## Cl substituting for Sc at the coincidence interface of Al3Sc(111) with Si-terminated 3C-SiC(111), Γ = 1/1.16 atoms/nm², 4:13 interface supercell, twisted by 13.9°, SiC lattice strained 4.1% and 4.1%
r²SCAN results
remark: not checked against measurements; an idealized interface, with no sites tried inside the SiC; the conductor would break within itself first
ΔE_FS of a substitutional solute, bulk Al3Sc site to Al3Sc fracture surface (negative if bound): -3.30 eV

## Sc-site Mn at the commensurate Al3Sc(111)/TiN(111) heterointerface, N-terminated on the TiN side, Γ = 1/0.87 atoms/nm², 1:4 interface supercell, twisted by 0°, TiN lattice strained -3.4% and -3.4%
r²SCAN results
remark: not checked against measurements; an idealized interface, with no sites tried inside the TiN; the conductor would break within itself first
ΔE_FS of a substitutional solute, bulk Al3Sc site to Al3Sc fracture surface (negative if bound): -0.55 eV

## substitutional Ru_Sc at the coincidence boundary between Al3Sc (111) and two graphene sheets, 0.87 nm² per solute atom, 3:16 coincidence of surface unit cells, 30° in-plane rotation, strain in graphene of 1.8% and 1.8%
r²SCAN+rVV10 results
remark: not checked against measurements; an idealized interface, with no sites tried inside the graphene
ΔE_FS of a substitutional solute, bulk Al3Sc site to Al3Sc fracture surface (negative if bound): -1.20 eV